At the RPBE//rev-vdW-DF2 level, the reaction Ru(EtCp)(dmpd)* → Ru(CH3C(CH2)CHC(CH2)CH2)(EtCp)* + H* on Ru(10-15) precovered with 1.2 dmpd per nm² (1.69 nm² cell, dmpd: 2,4-dimethylpentadienyl) shows a transition-state energy relative to the gas-phase reactant of 2.81 eV. According to r2SCAN+rVV10, P42/nmc tetragonal Hf₀.₅Zr₀.₅O₂:(La,F), La on 12.5% of cation sites, F on 6.25% of anion sites (0 GPa, Hf₁₄Zr₁₄La₄O₆₀F₄ quasirandom supercell, single configuration) (remark: not checked against measurements; the tetragonal cell is distorted, and is tetragonal only on average) has a bulk modulus K (VRH) of 188 GPa and a shear modulus G (VRH) of 69 GPa. According to harmonic transition-state theory on optB88-vdW//rev-vdW-DF2, the reaction SiF2(CH3)2* → SiF(CH3)2* + F* on Pt(111) (remark: the same calculation in rev-vdW-DF2 missed its lab check on barriers) has a 200 °C forward rate constant, log10(k/s⁻¹) of -1.0, a 300 °C forward rate constant, log10(k/s⁻¹) of 1.3, a 400 °C forward rate constant, log10(k/s⁻¹) of 2.9, a common logarithm of the rate constant of the back reaction in s⁻¹ per site, at 300 °C and unit coverages of 12.0 and a log10 of the fraction of gas-phase collisions with the surface that lead to reaction at 300 °C of -10.1. According to HISS, Sb on Y's site in cubic Y2O3 (Ia-3) (on the Y site with 6 O neighbours at a mean 2.28 Å, net spin 1 μB at charge -3 and 0 μB at charge -4) (remark: it has rearranged away from the named sites; one charge is never the lowest (negative U); the same atoms are lower as another defect; such values missed their lab check) has a ΔE_rel at q = -3, initial geometry q = -4 of 1.05 eV, an electron–phonon coupling strength (Huang–Rhys factor) in charge state -3, from the geometry of charge state -4 of 34, an effective mode energy in charge state -3, one-dimensional -3/-4 configuration coordinate of 25 meV, a ΔE_rel at q = -4, initial geometry q = -3 of 1.11 eV, an electron–phonon coupling strength (Huang–Rhys factor) in charge state -4, from the geometry of charge state -3 of 33 and an effective mode energy in charge state -4, one-dimensional -3/-4 configuration coordinate of 28 meV.